NaIn in Fd-3m was studied in the RPA on formation and cohesion (on PBEsol's orbitals), where its cohesive energy in the random-phase approximation equals 1.85 eV/atom.
Within the RPA on formation and cohesion (on PBEsol's orbitals), In2Pd6B in No. 225 is found to have a cohesive energy in the random-phase approximation of 4.04 eV/atom.
Within the RPA on formation and cohesion (on PBEsol's orbitals), SnHgBa in No. 194 is found to have a cohesive energy in the random-phase approximation of 2.40 eV/atom.
NaAgBi in P-6m2 was studied in the RPA on formation and cohesion (on PBEsol's orbitals), where its cohesive energy in the random-phase approximation equals 2.28 eV/atom and its formation energy E_f at the RPA level equals -0.21 eV/atom.
Within the RPA on formation and cohesion (on PBEsol's orbitals), InAu2Sc2 in No. 127 is found to have a cohesive energy in the random-phase approximation of 3.98 eV/atom.
SnRbAs in No. 186 was studied in the RPA on formation and cohesion (on PBEsol's orbitals), where its cohesive energy in the random-phase approximation equals 2.68 eV/atom.
Within the RPA on formation and cohesion (on PBEsol's orbitals), AlBeB in No. 216 is found to have a cohesive energy in the random-phase approximation of 4.07 eV/atom and a formation energy E_f at the RPA level of -0.10 eV/atom.
PdMg3 in No. 194 was studied in the RPA on formation and cohesion (on PBEsol's orbitals), where its cohesive energy in the random-phase approximation equals 2.32 eV/atom and its formation energy E_f at the RPA level equals -0.41 eV/atom.